DFT results

## OH–Si(111) with 100% coverage of the atop sites, C atom (in CH3; bonded to 3 H, and to Si of the surface) of reacted InMe3 (split into C2H7InO (with OH from the slab, with no bond to the surface) and CH3 (on Si)), coverage 0.87 per nm²
r2SCAN on r2SCAN+rVV10 geometries results
remark: an idealized termination; other products may be lower
atoms-in-molecules (AIM) charge on C in the ground state: -0.75 e
Bader charge on core-ionised C, counting the hole's positive charge: -1.41 e
screening electrons gained by the adsorbate with the core hole (Bader count, which overstates charge transfer): 0.27

## Si0.5Ge0.5(100), with OH on each dimer's Si and H on its Ge, on alternate sides of the row, C atom (in C2H5; bonded to 3 H and C) of reacted AlEt3 (split into C4H11AlO (with OH from the slab, with no bond to the surface) and C2H5 (on Si)), coverage 0.82 per nm²
r2SCAN on r2SCAN+rVV10 geometries results
remark: one random arrangement of the alloy; other products may be lower
atoms-in-molecules (AIM) charge on C in the ground state: 0.03 e
Bader charge on core-ionised C, counting the hole's positive charge: -1.09 e
screening electrons gained by the adsorbate with the core hole (Bader count, which overstates charge transfer): 0.19